DFT results

ωB97X-D3(BJ) run on gaseous Zr(NHtBu)(OMe)3⁻, doublet, anion of: (tert-butylamido)trimethoxozirconium (remark: the ion is at best metastable) finished: Zr-N internuclear distance = 2.107 angstrom, shortest distance from the central zirconium atom to a ligand oxygen atom = 1.993 angstrom, maximum centre-to-ligand Zr–O distance = 2.017 angstrom, min ∠N-Zr-O = 90 degrees, maximum N-Zr-O angle = 125 degrees, smallest O–Zr–O bond angle = 95 degrees